Calculated properties

When a Bi atom occupying a Si lattice site in beta-silicon carbide (charge +1, no free-carrier scattering, 1e20 defects/cm³) is calculated with r2SCAN + T-matrix and Boltzmann transport (remark: this method missed its lab check on dopants that give free carriers; the defect's scattering is probably a little low), the LTC at room temperature with the defect modelled solely by changes in interatomic force constants is 362 W/(m K).

When interstitial Ni in zinc-blende InP (F-43m) (neutral) is calculated with r2SCAN + T-matrix and Boltzmann transport (remark: this method missed its lab check), the lattice thermal conductivity (LTC) with 1 × 10^17 defects/cm^3 at room temperature is 63.4 W/(m K), the lattice thermal conductivity (LTC) with 1 × 10^18 defects/cm^3 at room temperature is 57.6 W/(m K), the κ$_{ph}$ (T = 300 K, n$_{def}$ = 1 × 10¹⁹ cm⁻³) is 39.5 W/(m K), the lattice thermal conductivity at room temperature for a defect concentration of 1 × 10²⁰ cm⁻³ is 20.2 W/(m K) and the phononic thermal conductivity at room temperature with 1 × 10²¹ defects per cubic centimetre is 9.95 W/(m K).

When H on O's site in monoclinic HfO2 (P21/c) (threefold O site, charge +1, no free-carrier scattering, 1e20 defects/cm³, averaged over directions) is calculated with r2SCAN + T-matrix and Boltzmann transport (remark: this method missed its lab check on dopants that give free carriers; the host's anharmonic force constants fit less well than usual), the κ$_L$ (300 K, defect mass perturbation only) is 13.0 W/(m K).

When a vacancy on O's site in indium gallium zinc oxide (ZnInGaO$_4$) (#160) (ordered model, (3 Ga + 1 Zn)-coordinated O site, charge +2, no free-carrier scattering, averaged over directions) is calculated with r2SCAN + T-matrix and Boltzmann transport (remark: this method missed its lab check on dopants that give free carriers; the defect's scattering is probably a little low; the change in the bonds probably reaches beyond the atoms calculated; the real, disordered material conducts heat much less well; a lower structure may have been missed; this charge state may not be the stable one), the lattice thermal conductivity (LTC) with 1 × 10^17 defects/cm^3 at room temperature is 24.8 W/(m K), the lattice thermal conductivity (LTC) with 1 × 10^18 defects/cm^3 at room temperature is 24.7 W/(m K), the κ$_{ph}$ (T = 300 K, n$_{def}$ = 1 × 10¹⁹ cm⁻³) is 24.0 W/(m K), the lattice thermal conductivity at room temperature for a defect concentration of 1 × 10²⁰ cm⁻³ is 19.7 W/(m K) and the phononic thermal conductivity at room temperature with 1 × 10²¹ defects per cubic centimetre is 10.8 W/(m K).

When a Cl interstitial in carbon (C) (#227) (charge +1, no free-carrier scattering) is calculated with HSE06 (partly with r2SCAN force constants) + T-matrix and Boltzmann transport (remark: the same calculation in r2SCAN missed its lab check on dopants that give free carriers; from a small supercell, whose images affect the defect strongly), the lattice thermal conductivity (LTC) with 1 × 10^17 defects/cm^3 at room temperature is 2590 W/(m K), the lattice thermal conductivity (LTC) with 1 × 10^18 defects/cm^3 at room temperature is 2400 W/(m K), the κ$_{ph}$ (T = 300 K, n$_{def}$ = 1 × 10¹⁹ cm⁻³) is 1570 W/(m K) and the lattice thermal conductivity at room temperature for a defect concentration of 1 × 10²⁰ cm⁻³ is 577 W/(m K).

We ran HSE06 (partly with r2SCAN force constants) + T-matrix and Boltzmann transport on an Au interstitial in diamond-cubic germanium (#227) (charge +1, no free-carrier scattering, 1e20 defects/cm³) (remark: the same calculation in r2SCAN missed its lab check on dopants that give free carriers; rough, as an atom is too loosely held to be harmonic) and found that its phonon thermal conductivity at room temperature including only the defect's force-constant perturbation and not its mass is 38.3 W/(m K).

We ran HSE06 (partly with r2SCAN force constants) + T-matrix and Boltzmann transport on a Sb atom occupying an Al lattice site in alpha-aluminum oxide (#167) (charge +2, no free-carrier scattering, 1e20 defects/cm³, averaged over directions) (remark: the same calculation in r2SCAN missed its lab check on dopants that give free carriers) and found that its κ$_L$ (300 K, defect mass perturbation only) is 28.7 W/(m K).

We ran HSE06 (partly with r2SCAN force constants) + T-matrix and Boltzmann transport on an Al atom occupying a Ga lattice site in ZB gallium arsenide (neutral, 1e20 defects/cm³) (remark: the same calculation in r2SCAN missed its lab check) and found that its lattice thermal conductivity at room temperature with a boundary scattering length of 20 nm is 6.84 W/(m K), its lattice thermal conductivity at room temperature with a boundary scattering length of 100 nm is 15.0 W/(m K) and its lattice thermal conductivity at room temperature with a boundary scattering length of 1000 nm is 28.3 W/(m K).

When a Fe atom occupying a Si lattice site in beta-silicon nitride (charge -1, 5 unpaired electrons, no free-carrier scattering, averaged over directions) is calculated with r2SCAN + T-matrix and Boltzmann transport (remark: this method missed its lab check on dopants that give free carriers; the defect's scattering is probably a little low; leaves out scattering by the defect's spin or reorientation; this method makes the pure crystal's conductivity far too high), the lattice thermal conductivity (LTC) with 1 × 10^17 defects/cm^3 at room temperature is 204 W/(m K), the lattice thermal conductivity (LTC) with 1 × 10^18 defects/cm^3 at room temperature is 200 W/(m K), the κ$_{ph}$ (T = 300 K, n$_{def}$ = 1 × 10¹⁹ cm⁻³) is 171 W/(m K), the lattice thermal conductivity at room temperature for a defect concentration of 1 × 10²⁰ cm⁻³ is 94.7 W/(m K) and the phononic thermal conductivity at room temperature with 1 × 10²¹ defects per cubic centimetre is 39.1 W/(m K).

We ran PBEsol (partly with r2SCAN force constants) + T-matrix and Boltzmann transport on a Zr atom occupying a Mg lattice site in rock-salt magnesium oxide (charge +2, no free-carrier scattering) (remark: the same calculation in r2SCAN missed its lab check on dopants that give free carriers; the defect's scattering is probably a little low) and found that its lattice thermal conductivity (LTC) with 1 × 10^17 defects/cm^3 at room temperature is 54.2 W/(m K), its lattice thermal conductivity (LTC) with 1 × 10^18 defects/cm^3 at room temperature is 53.9 W/(m K), its κ$_{ph}$ (T = 300 K, n$_{def}$ = 1 × 10¹⁹ cm⁻³) is 51.6 W/(m K), its lattice thermal conductivity at room temperature for a defect concentration of 1 × 10²⁰ cm⁻³ is 39.1 W/(m K) and its phononic thermal conductivity at room temperature with 1 × 10²¹ defects per cubic centimetre is 18.5 W/(m K).

When a C atom occupying a N lattice site in 2H-aluminum nitride (neutral, 1 unpaired electron, 1e20 defects/cm³, averaged over directions) is calculated with PBEsol (partly with r2SCAN force constants) + T-matrix and Boltzmann transport (remark: the same calculation in r2SCAN missed its lab check; leaves out scattering by the defect's spin or reorientation; from a small supercell, whose images affect the defect strongly; rough, as a distortion around the defect is nearly unstable; the force constants are rough; sensitive to a small gap between the defect's levels), the κ$_L$ (300 K, defect mass perturbation only) is 312 W/(m K) and the LTC at room temperature with the defect modelled solely by changes in interatomic force constants is 97.8 W/(m K).

When As on N's site in BN (F-43m) (neutral, 1e20 defects/cm³) is calculated with HSE06 (partly with r2SCAN force constants) + T-matrix and Boltzmann transport (remark: the same calculation in r2SCAN missed its lab check), the κ$_L$ (300 K, defect mass perturbation only) is 371 W/(m K) and the LTC at room temperature with the defect modelled solely by changes in interatomic force constants is 691 W/(m K).

We ran r2SCAN + T-matrix and Boltzmann transport on Ta on Ga's site in alpha-Ga2O3 (R-3c) (charge +2, no free-carrier scattering, averaged over directions) (remark: this method missed its lab check on dopants that give free carriers; the defect's scattering is probably a little low) and found that its lattice thermal conductivity (LTC) with 1 × 10^17 defects/cm^3 at room temperature is 16.3 W/(m K), its lattice thermal conductivity (LTC) with 1 × 10^18 defects/cm^3 at room temperature is 16.3 W/(m K), its κ$_{ph}$ (T = 300 K, n$_{def}$ = 1 × 10¹⁹ cm⁻³) is 15.8 W/(m K), its lattice thermal conductivity at room temperature for a defect concentration of 1 × 10²⁰ cm⁻³ is 13.1 W/(m K) and its phononic thermal conductivity at room temperature with 1 × 10²¹ defects per cubic centimetre is 7.49 W/(m K).

We ran HSE06 (partly with r2SCAN force constants) + T-matrix and Boltzmann transport on a P atom occupying a Ga lattice site in gallium antimonide-I (neutral) (remark: the same calculation in r2SCAN missed its lab check; rough, as its electronic state depends on the k-points; the force constants are rough) and found that its lattice thermal conductivity (LTC) with 1 × 10^17 defects/cm^3 at room temperature is 40.0 W/(m K), its lattice thermal conductivity (LTC) with 1 × 10^18 defects/cm^3 at room temperature is 35.3 W/(m K), its κ$_{ph}$ (T = 300 K, n$_{def}$ = 1 × 10¹⁹ cm⁻³) is 24.3 W/(m K), its lattice thermal conductivity at room temperature for a defect concentration of 1 × 10²⁰ cm⁻³ is 12.6 W/(m K) and its phononic thermal conductivity at room temperature with 1 × 10²¹ defects per cubic centimetre is 4.05 W/(m K).

We ran PBEsol (partly with r2SCAN force constants) + T-matrix and Boltzmann transport on a Pb atom occupying a Ge lattice site in zinc-blende Ge$_{0.5}$Si$_{0.5}$ (ordered model, neutral) (remark: the same calculation in r2SCAN missed its lab check; the real, disordered material conducts heat much less well) and found that its lattice thermal conductivity (LTC) with 1 × 10^17 defects/cm^3 at room temperature is 107 W/(m K), its lattice thermal conductivity (LTC) with 1 × 10^18 defects/cm^3 at room temperature is 96.6 W/(m K), its κ$_{ph}$ (T = 300 K, n$_{def}$ = 1 × 10¹⁹ cm⁻³) is 74.6 W/(m K), its lattice thermal conductivity at room temperature for a defect concentration of 1 × 10²⁰ cm⁻³ is 40.1 W/(m K) and its phononic thermal conductivity at room temperature with 1 × 10²¹ defects per cubic centimetre is 14.4 W/(m K).

When an As interstitial in diamond cubic silicon (charge +1, no free-carrier scattering, 1e20 defects/cm³) is calculated with PBEsol (partly with r2SCAN force constants) + T-matrix and Boltzmann transport (remark: the same calculation in r2SCAN missed its lab check on dopants that give free carriers; from a small supercell, whose images affect the defect strongly), the lattice thermal conductivity at room temperature with a boundary scattering length of 20 nm is 10.3 W/(m K), the lattice thermal conductivity at room temperature with a boundary scattering length of 100 nm is 17.2 W/(m K) and the lattice thermal conductivity at room temperature with a boundary scattering length of 1000 nm is 25.6 W/(m K).

We ran r2SCAN + T-matrix and Boltzmann transport on a B atom occupying a N lattice site in wurtzite gallium nitride (charge +4, B relaxed off the site, like an interstitial beside a vacancy, no free-carrier scattering, averaged over directions) (remark: this method missed its lab check on dopants that give free carriers; the defect's scattering is probably a little low; rough, as it's largely extrapolated to long waves; rough, as a distortion around the defect is nearly unstable) and found that its phononic thermal conductivity at room temperature with 1 × 10²¹ defects per cubic centimetre is 16.4 W/(m K).